[PBE0-D3(BJ)] gaseous SeH2: coordination bond length Se-H, central atom to ligand = 1.464 Å, central Se atomic charge from intrinsic atomic orbitals = -0.17 e, central-atom Se charge from Bader charge analysis = 0.18 e
[PBE0-D3(BJ)] gaseous SeH(NMe2): coordination bond length Se-H, central atom to ligand = 1.487 Å, coordination bond length Se-N, central atom to ligand = 1.839 Å, central Se atomic charge from intrinsic atomic orbitals = 0.14 e, central-atom Se charge from Bader charge analysis = 0.45 e
[ωB97X-D3(BJ)] gaseous SeHCl⁺, doublet, cation of: chlorohydridoselenium: R_Se–H = 1.482 Å, R_Se–Cl = 2.055 Å, Cl–Se–H angle = 96 degrees
[ωB97X-D3(BJ)] gaseous SeH(OiPr)⁺, doublet, cation of: hydrido(isopropoxo)selenium (remark: the ion is at best metastable): center–ligand internuclear distance R(Se–H) = 1.479 Å, R_Se–O = 1.704 Å, H–Se–O angle = 92 degrees
[ωB97X-D3(BJ)] gaseous SeH(OtBu)⁻, doublet, anion of: (tert-butoxo)hydridoselenium: center–ligand internuclear distance R(Se–H) = 1.464 Å, R_Se–O = 2.456 Å, H–Se–O angle = 81 degrees
[PBE0-D3(BJ)] gaseous SeHMe: coordination bond length Se-H, central atom to ligand = 1.466 Å, coordination bond length Se-C, central atom to ligand = 1.948 Å, central Se atomic charge from intrinsic atomic orbitals = -0.02 e, central-atom Se charge from Bader charge analysis = 0.17 e
[ωB97X-D3(BJ)] gaseous SeHI, name: hydridoiodoselenium: R_Se–H = 1.464 Å, R_Se–I = 2.484 Å, H–Se–I angle = 94 degrees
[ωB97X-D3(BJ)] gaseous SeH(NCO)⁻, doublet, anion of: hydrido(isocyanato)selenium: R_Se–H = 1.460 Å, R_Se–N = 2.576 Å, H–Se–N angle = 79 degrees
[ωB97X-D3(BJ)] gaseous SeH(OMe)⁺, doublet, cation of: hydrido(methoxo)selenium: center–ligand internuclear distance R(Se–H) = 1.477 Å, R_Se–O = 1.706 Å, H–Se–O angle = 93 degrees